DFT results

formula  space group  method  remark  net magnetic moment μ [μB per atom]
Ge<sub>3</sub>W<sub>4</sub>  P4/mmm  DFT (r2SCAN)  -  0.00
Cl<sub>7</sub>CoFeHo  C2/m  r2SCAN+U+rVV10  4f moments left out; the magnetic order is undecided  0.00
NaO<sub>3</sub>Ru  Imma  DFT (r2SCAN)  -  0.00
Sr2Mg3ZnP4  C2/m  LAK  -  0.00